| Compound | Symmetry | System | Functional | Result |
|---|---|---|---|---|
| HfSn2PtSe8 | - | Sb substituting for Sn (site 2 of 2) in a sheet, 1 in 6 | r2SCAN | cell length a 3.791 Å; lattice constant b 12.93 Å; thickness between the outermost atoms 3.218 Å; average distance from the dopant site to its 6 nearest neighbors 2.760 Å; relative change in area per atom 0.360 % |
| Al8Hf3Sc | P3m1, #156 | - | r2SCAN | cell length a 5.245 Å; cell length c 8.699 Å |